the gas-phase ligand exchange Ru(EtCp)(dmpd) + AlCl3 → Ru(EtCp)Cl + Al(dmpd)Cl2 (dmpd: 2,4-dimethylpentadienyl) was studied in PBE0-D3(BJ)//ωB97X-D3(BJ) (remark: not checked against measurements), where its enthalpy of the singlet transition state for step 1 of 2 relative to the separated reactants at 298 K equals -38.7 kJ mol⁻¹. Within PW6B95-D3(BJ)//ωB97X-D3(BJ), the gas-phase protolysis SiH(N(CH3)2)3 + HI → SiHI(N(CH3)2)2 + HN(CH3)2 (remark: the same calculation in ωB97M-V missed its lab check on activation energies) is found to have an enthalpy of the singlet transition state for step 2 of 2 relative to the separated reactants at 298 K of -22.9 kJ mol⁻¹. the gas-phase reaction Ru(EtCp)(dmpd) + Si(NH2)4 → Ru(dmpd)(NH2) + Si(NH2)3(cyclo[C(CH2CH3)CHCHCHCH]) (second reactant: a molecular model of an amino group; surface modeled: silicon nitride; dmpd: 2,4-dimethylpentadienyl) was studied in r2SCAN-D4//ωB97X-D3(BJ) (remark: not checked against measurements; another of the model's groups binds in the highest saddle, which may lie too low; a lower saddle may exist), where its enthalpy of the singlet transition state for step 2 of 2 relative to the separated reactants at 298 K equals 200.8 kJ mol⁻¹. Within PW6B95-D3(BJ)//ωB97X-D3(BJ), the gas-phase oxidative addition IrCl3 + SiH2Cl2 → IrH(SiHCl2)Cl3 (remark: the same calculation in ωB97M-V missed its lab check on activation energies; strong spin-orbit coupling is left out) is found to have a TS enthalpy at 298 K vs. separated reactants (triplet path, step 1 of 2) of -35.7 kJ mol⁻¹. Within PBE0-D3(BJ)//ωB97X-D3(BJ), AlH(CH3)2 + TiCl4 → AlH(CH3)Cl + Ti(CH3)Cl3 (gas-phase ligand exchange) (remark: not checked against measurements; DFT didn't confirm the whole path; the saddle lies below the separated products; a lower saddle may exist; part of the path wasn't followed, so the barrier may be higher) is found to have an enthalpy barrier at 298 K for the singlet channel relative to the free reactants of -16.0 kJ mol⁻¹. Within ωB97M-V//ωB97X-D3(BJ) (ωB97X-V for some structures), RuHF4 + AlH3 → RuH2F3 + AlH2F (gas-phase ligand exchange) (remark: not checked against measurements; the saddle lies below the separated products; part of the path wasn't followed, so the barrier may be higher) is found to have a transition-state enthalpy at 298 K (relative to the separated reactants, quartet path) of -140.1 kJ/mol. Within r2SCAN-D4//ωB97X-D3(BJ), the gas-phase ligand exchange NbCp(CO)4 + Al(CH3)3 → Nb(CH3)(CO)4 + Al(CH3)2Cp (remark: not checked against measurements; the saddle lies below the separated products; part of the path wasn't followed, so the barrier may be higher) is found to have an enthalpy barrier at 298 K for the singlet channel relative to the free reactants of 145.6 kJ mol⁻¹. the gas-phase silylation Rh(EtCp)(cod) + SiH4 → Rh(SiH3)(cod) + EtCpH (EtCpH: 1-ethylcyclopentadiene, cod: 1,5-cyclooctadiene) was studied in PBE0-D3(BJ)//ωB97X-D3(BJ) (remark: not checked against measurements; part of the path wasn't followed, so the barrier may be higher; a lower saddle may exist), where its enthalpy of the singlet transition state for step 1 of 2 relative to the separated reactants at 298 K equals 110.9 kJ mol⁻¹.